Calculated properties

Crystal  System  Method  Remark  Result
amorphous InGaZnO4 of low density (5.24 g/cm³)  O atom (bonded to 1 In, 1 Ga and 1 Zn; 3.18 Å from the defect) at an O vacancy (charge 0; the missing O was bonded to 1 Ga and 2 Zn; nearest metals Ga at 1.4 Å, Zn at 1.6 Å, Zn at 2.4 Å, Zn at 3.2 Å and In at 3.5 Å)  r2SCAN  such values missed their lab check; a learned potential made the glass  quadrupole coupling C_Q of ¹⁷O 5.19 MHz; field-gradient asymmetry η 0.27
amorphous InGaZnO_x (In/Ga/Zn molar ratio 10/1/1)  O atom (bonded to 3 In and 1 Zn; 3.33 Å from the defect) at interstitial H (charge -1; as H on metal; nearest metals In at 1.9 Å, In at 2.3 Å, In at 2.9 Å, Ga at 3.1 Å and Ga at 3.4 Å)  HSE06 on r2SCAN geometries  such values missed their lab check; a learned potential made the glass; usually not the lowest form at this charge  quadrupole coupling C_Q of ¹⁷O -0.78 MHz